{"formula": "(10-11) Co2NiCu2 surface", "sg": "R-3m", "case": "8.5 Å thick film", "xc": "vdW-DF2", "work function [eV]": 4.5}
{"formula": "(100) TiRh2Sn surface", "sg": "I4/mmm", "case": "4.1 Å thick film", "xc": "HSE", "work function [eV]": 4.4}